We ran PBEsol ΔSCF on r2SCAN+rVV10 geometries on an N atom (in C2H6N; bonded to 2 C, and to 2 Ga of the surface) of the adsorbed product of the step SiMe3(NMe2) → SiMe3* + NMe2* on clean β-Ga2O3(010) slab (coverage = 0.73/nm2) (remark: not checked against measurements; the surface is metastable, as it has a lower form; the product may have lower forms) and found that its ΔBE(N 1s) vs. N bonded to 2 C and 1 Si in Me3SiNMe2(g) is 1.18 eV. We ran transition-state theory on r2SCAN+rVV10 on one H2O molecule in amorphous SiO2 of ordinary density, built by bond switching (at one cell's bottleneck, in a ring of 8 Si and 8 O atoms, centred 1.98 Å from the nearest atom of the undisturbed glass, closest contact H to O 1.60 Å) (remark: not checked against measurements; the glass is a bond-switching model; may hold only below about 10^4 Pa; uncertain by an order of magnitude or more; a real film may be far more permeable) and found that its log₁₀ gas permeability in mol·m/(m²·s·Pa), that cell, dilute limit, 25 °C is -25.0. We ran rev-vdW-DF2 on TaBr adsorbed on the N-terminated (10-11) surface of ε-TaN and found that its net Bader charge of the adsorbate is 0.68 e, its ΔWF on adsorption, 1.12 nm² per adsorbate is 0.45 eV and its top harmonic vibrational frequency of the adsorbed species is 263 cm-1. When a free-standing (10-11) film of 4 cation layers cut from hexagonal (P-3m1) La2O3 (indexed on a 3.9 × 3.9 × 6.1 Å cell, bare) is calculated with LDA on r2SCAN+rVV10 geometries (remark: not checked against measurements), the surface energy (mean of both faces) is 1.33 J m⁻², the energy relative to the bulk hexagonal (P-3m1) phase is 566.1 meV per cation and the absolute difference in E_vac between the top and bottom surfaces is 0.01 eV. We ran r2SCAN+rVV10 on a freestanding (-111)-oriented monoclinic ZrO2 (P21/c) thin film with a thickness of 6 cation layers (bare, doped with 1 Si for Zr per 44 Å² cell, dopants in the second cation layer) (remark: this method missed its lab check) and found that its segregation energy relative to the film center (negative = favorable) is -0.058 eV per Si. We ran harmonic transition-state theory on rev-vdW-DF2 on the reaction Ti(N(CH3)2)N* + H* → TiN* + HN(CH3)2* on N/Ti-terminated TiN(100) (remark: this method missed its lab check on barriers; the saddle is only one stage's, and another may be higher; DFT didn't follow the whole path) and found that its log10 of the forward rate coefficient in s⁻¹ per surface site at 200 °C, for unit coverages of the reactants is 0.1, its log10 of the forward rate coefficient in s⁻¹ per surface site at 300 °C, for unit coverages of the reactants is 2.4, its log10 of the forward rate coefficient in s⁻¹ per surface site at 400 °C, for unit coverages of the reactants is 4.0 and its 300 °C reverse rate constant per site at unit coverages, log10(k/s⁻¹) is 9.0. We ran ωB97M-V/C-PCM//B3LYP-D4 on the aqueous cleavage of the Si-H bond of Si(BH3⁻)(SiH3)(OH)-H (a cluster model of silicon with boron) by F⁻ (with 3 extra explicit water molecules and 1 M etchant, via an associative route) (remark: this method missed its lab check; continuum solvation is poor at so high a charge) and found that its Gibbs free energy barrier at 25 °C (largest rise from the reactants or any preceding minimum) is 108.4 kJ mol⁻¹ and its log10 of the per-bond transition state theory rate in s⁻¹ at 25 °C in 1 M etchant is -6.2. When the gas-phase ion-pair formation e⁻ + Ni(PF3)3 → Ni(PF3)2⁺ + PF3⁻ + e⁻ is calculated with PBE0-D3(BJ)//ωB97X-D3(BJ) (remark: not checked against measurements; the double hybrid and the other functionals disagree), the 0 K thermochemical threshold energy is 9.01 eV. When WCl6 adsorbate on a substrate-free MoS2 monolayer (molecular adsorbate, areal density 0.72 nm⁻²) is calculated with RPBE-D3//r2SCAN+rVV10 (remark: not checked against measurements), the E_slab+ads − E_slab − E_ads,free is -0.59 eV. We ran r2SCAN on Cl on O's site in amorphous InGaZnO4 (mean over sites, Fermi level at the conduction band minimum, against ½Cl2 and ½O2) (remark: a learned potential made the glass; not checked against measurements) and found that its formation energy in charge state +1 is 1.55 eV. We ran PW6B95-D3(BJ)//ωB97X-D3(BJ) on the product complex of the gas-phase ligand exchange In(CH3)3 + BH3 → InH(CH3)2 + BH2CH3 (singlet) (remark: not checked against measurements) and found that its enthalpy minus the summed enthalpies of the isolated reactants, all at 298 K is -154.1 kJ mol⁻¹. We ran r2SCAN+rVV10 on GaMe3 adsorbed on bare NiAl(110) (coverage 1.08 per nm², reacted: split into GaC2H6 (on Ni) and CH3 (on Al and Ni), 1 Ga-C bond opened) and found that its length of the shortest adsorbate-to-surface Ga-Ni bond is 2.51 Å, its length of the shortest adsorbate-to-surface C-Ni bond is 2.24 Å and its length of the shortest adsorbate-to-surface C-Al bond is 2.16 Å.